First-principles data

Q: What does LAK on r²SCAN geometries give for an O atom (bonded to 3 In; to 4 In without the defect; 2.52 Å from the defect) at an O vacancy holding two H (charge 0; as two H on metals; the missing O was bonded to 3 In and 1 Ga; nearest metals Ga at 1.9 Å, In at 2.3 Å, In at 2.4 Å, In at 2.8 Å and In at 3.6 Å) in amorphous InGaZnO4 with a low mass density of 5.53 g cm⁻³ (remark: such values missed their lab check; a learned potential made the glass; includes a lasting rearrangement of the glass)?
A: The electric quadrupole coupling constant C_Q of the O-17 nucleus is -3.88 MHz.